Task: estimate the r²SCAN result for HfSiC2 (P63mc) (remark: doubtful).
Answer: lattice constant c 11.11 Å